We ran rev-vdW-DF2 on dissociation of adsorbed H2 into 2 adsorbed H atoms on Mo(321) at a H precoverage of 13.5 nm⁻² (A = 1.11 nm²) (remark: not checked against measurements) and found that its reaction energy (each species adsorbed separately) is -0.64 eV. When the splitting of surface-bound NH into hydrogen and nitrogen adatoms on the (111) face of iridium already carrying 7.8 NH per square nanometer (A = 1.03 nm²) is calculated with rev-vdW-DF2 (remark: not checked against measurements), the reaction energy (each species adsorbed separately) is -0.13 eV. We ran r2SCAN+rVV10//rev-vdW-DF2 on *CH3CH2CH2C → *CH2CH2CH2C + *H over Ru(0001) (remark: not checked against measurements) and found that its reaction energy (each species adsorbed separately) is -0.43 eV. When SiF4* → SiF3* + F* on the Si-terminated NiSi2(111) surface is calculated with RPBE//rev-vdW-DF2 (remark: not checked against measurements), the reaction energy (each species adsorbed separately) is -0.44 eV.